Computed values

We ran r²SCAN+rVV10 on C₇H₅ClO₃ (P2₁/c, monoclinic) and found that its field gradient Vzz (Cl) is 34.7 ×10²¹ V/m², its field gradient's asymmetry (Cl) is 0.16, its quadrupole coupling size (Cl) is 68.5 MHz and its highest NQR line (Cl) is 34.4 MHz.

When Y2Ni2Cu (C2/c) is calculated with r²SCAN, the electrons per atom (filled shells, Y 4d) is 2.2, the band centre from the Fermi level (filled shells, Y 4d) is -2.28 eV, the electrons per atom (filled shells, Ni 3d) is 8.9, the band centre from the Fermi level (filled shells, Ni 3d) is -1.91 eV, the electrons per atom (filled shells, Cu 3d) is 9.7 and the band centre from the Fermi level (filled shells, Cu 3d) is -3.11 eV.

When CaLaY₂Co (P4/mmm, tetragonal) is calculated with r²SCAN, the electrons per atom (filled shells, La 5d) is 2.7, the band centre from the Fermi level (filled shells, La 5d) is -1.52 eV, the electrons per atom (filled shells, La 4f) is 0.2, the band centre from the Fermi level (filled shells, La 4f) is -1.18 eV, the electrons per atom (filled shells, Y 4d) is 2.0 and the band centre from the Fermi level (filled shells, Y 4d) is -1.39 eV.

We ran r²SCAN+rVV10 on Rb₃Pm₂ErS₆ (C2/m, monoclinic) and found that its nearest neighbours (Er–S) is 2.75 Å, its nearest neighbours (Pm–S) is 2.83 Å and its nearest neighbours (Rb–S) is 3.29 Å.

We ran r²SCAN on NaHg₂O₂Cl (P6₂22, hexagonal) and found that its formation energy is -0.97 eV/atom.

When V₆Au₂CN (P4/mmm, tetragonal) is calculated with r²SCAN, the calculated band gap with spin-orbit coupling is 0.00 eV.

When BaLaAg5Al5 (Pmmm) is calculated with r²SCAN, the unscreened plasma energy of free electrons is 4.69 eV, the least unscreened plasma energy over polarisations is 4.51 eV, the lowest plasmon is 11.25 eV, the plasmonic quality −ε1/ε2 at 633 nm is 0.20, the sunlight absorbed by an opaque piece is 41 % and the daylight through a 10 nm film is 23 %.

We ran r²SCAN on NaCu3F6 (Cmmm) and found that its volume is 12.3 Å³/atom.